First-principles data

As measured, AlAsO4 (trigonal, P3121) has a refractive index of 1.596 (at 589.6 nm). AlAsO₄ (aluminum arsenate) (No. 216) was studied in DFT-PBEsol, where its lowest optical phonon at the zone centre (negative if imaginary) equals -114.9 cm⁻¹, its mean electronic relative permittivity equals 2.130, its long-wavelength refractive index (mean over directions) equals 1.459 and its birefringence (extraordinary less ordinary index) equals 0.000.
Within DFT-r2SCAN, BaSrMgAs₂ (No. 36) (at 2 GPa) (remark: without LO-TO splitting) is found to have a highest zone-center phonon of 284 cm-1.